SevenNet-0 (machine-learned potential) predicts that CuSnO₂ in P4/nmm, No. 129 (remark: doubtful: it includes the strain energy of another functional's geometry) has an enthalpy of formation of -0.89 eV atom⁻¹.

PBEsol gives a freestanding sheet of ordered Hf₀.₅Zr₀.₅Se₂ (+3% in-plane biaxial strain) (remark: doubtful) an electron band mass of 0.35 mₑ.

PBE predicts that TiVO₄ in P2, No. 3 has a volume per atom of 19.5 Å³/atom.

PBEsol gives Ni₄TiSiO₈ in F4̄3m, No. 216 an enthalpy of formation of -1.61 eV atom⁻¹.

PBE predicts that SrMg in Pm3̄m, No. 221 (P = 1 GPa) has a volume per atom of 35.0 Å³/atom.

PBEsol predicts that KLiNb2Se6 in R32 has a volume per atom of 23.6 Å³/atom.

MACE-MPA-0 (machine-learned potential) predicts that PdNi₃Si₄ in Amm2, No. 38 has an enthalpy of formation of -0.44 eV atom⁻¹.

PBEsol predicts that KInSn in F4̄3m, No. 216 has an enthalpy of formation of -0.08 eV atom⁻¹.

PBEsol predicts that NiAs-type MgTe in P6₃/mmc, No. 194 has a K_0 of 50 GPa.

MACE-MPA-0 (machine-learned potential) predicts that PbCNi₃ in Pm3̄m, No. 221 (with the lattice vectors of MgCNi₃) has a Hill shear modulus of 87.28 GPa, a Young's modulus E in the Hill approximation of 236.5 GPa, an elastic stiffness constant C11 of 415.4 GPa, an elastic stiffness constant C12 of 200.1 GPa, an elastic stiffness constant C44 of 75.84 GPa and a Poisson's ratio (Hill) of 0.355.

rVV10 gives Pb₂SbNbO₆ in Pmm2, No. 25 an electron band mass of 0.49 mₑ.

PBE gives BaPdZnAs₂ in C2/m, No. 12 ((001) in-plane biaxial strain of +2.4%, no out-of-plane cell relaxation) a mean nearest-neighbour (NN) spacing of 2.754 Å, a shortest As–neighbor distance in the first coordination shell of 2.542 Å and a longest center-to-vertex distance in the As coordination polyhedron of 2.675 Å.

PBE0 gives ordered InP₀.₇₅As₀.₂₅ in Amm2, No. 38 a calculated smallest direct gap of 1.790 eV.

MACE-MPA-0 (machine-learned potential) predicts that ScNbN₂Cl₂ in P6̄m2, No. 187 has a Hill shear modulus of 15.32 GPa, a Young's modulus E in the Hill approximation of 41.29 GPa, an elastic stiffness constant C11 of 100.8 GPa, an elastic stiffness constant C12 of 42.50 GPa, an elastic stiffness constant C13 of 10.31 GPa and an elastic stiffness constant C33 of 85.87 GPa.

r2SCAN predicts that α-WC (shear strain of +1.2% between the [11̄00] and [112̄0] directions) has a wavenumber of the lowest-lying optical phonon at the Brillouin zone centre (negative if imaginary) of 568.6 cm⁻¹.

PBE gives SrMgSe₂ in R3̄m, No. 166 (under biaxial strain of +0.75% in the (0001) plane) a volume per atom of 26.1 Å³/atom.